Crystal	Space group	observed	Method	Remark	Result
wurtzite BeO	-	highest zone-centre phonon = 1097 cm⁻¹ (bromellite, Raman)	Tersoff (force field)	without LO-TO splitting	highest phonon wavenumber at q = 0 (without LO–TO splitting) 1189 cm-1
SnWS4	#10	-	rev-vdW-DF2	-	density of states N(E) averaged over approximately EF ± 0.2 eV 0.272 states/eV per atom